DFT results

atomic P on the Al-terminated θ-CuAl2(001) surface, P areal density 1.4 nm⁻², minimum-energy site; rev-vdW-DF2; vibrational frequency of P in the fixed host (lowest of three modes): 203 cm⁻¹; vibrational frequency of P in the fixed host (middle of three modes): 246 cm⁻¹; vibrational frequency of P in the fixed host (highest of three modes): 309 cm⁻¹
P* on Ir(111), P areal density 1.7 nm⁻², minimum-energy site; rev-vdW-DF2; vibrational frequency of P in the fixed host (lowest of three modes): 231 cm⁻¹; vibrational frequency of P in the fixed host (middle of three modes): 234 cm⁻¹; vibrational frequency of P in the fixed host (highest of three modes): 375 cm⁻¹